Compound; Symmetry; Theory; Result
Li4Y3US8; R-3m, no. 166; r2SCAN; "avg. Bader charge (Li) 0.91 e; avg. Bader charge (Y) 2.00 e; avg. Bader charge (U) 1.94 e; avg. Bader charge (S) -1.45 e"
FeIr2Ge4; C2/m; r2SCAN; "avg. Bader charge (Fe) 0.28 e; avg. Bader charge (Ir) -0.81 e; avg. Bader charge (Ge) 0.34 e"